1. SrMg2Hg6 (space group Immm, no. 71), under biaxial strain of +2.4% in the (001) plane: hybrid DFT (HSE06) (remark: doubtful) strain energy Es 4.994 meV per atom
2. In2Al3NP4 (space group R3m, no. 160): hybrid DFT (HSE06) calculated direct band gap 0.461 eV